First-principles data

Q: What does at 0 K, r²SCAN+rVV10 give for HgI$_2$ (I$\bar{4}$2d, tetragonal)?
A: The largest clamped Pockels coefficient r is 31.69 pm/V, the largest clamped n³r is 387.5 pm/V and the clamped n³r over the permittivity along the field in the best direction is 24.27 pm/V.

Q: What does r²SCAN+rVV10 give for RbAsSe2 (P-1)?
A: The change of the mean refractive index with pressure is 109.07 10⁻³ per GPa, the largest stress-optic coefficient is 181.83 per TPa, the largest acousto-optic figure of merit for longitudinal sound is 805.3 10⁻¹⁵ s³/kg and the largest Brillouin figure n⁷p²/ρv is 10063.5 10⁻⁹ m² s/kg.